With RPBE molecular dynamics, we obtain for one impact of a neutral 25 eV Br atom on p(2×2) asymmetric-dimer model of clean Si(100) (at normal incidence, lateral offsets 1.79 Å from Si at the top and 0.84 Å from Si 1.4 Å down from the top, surface at 0 K) (remark: not checked against measurements; one trajectory, not a mean) a maximum depth d_max of Br below the topmost host atom (negative above it) of 3.34 angstrom and a peak recoil energy among slab atoms of 5.60 eV.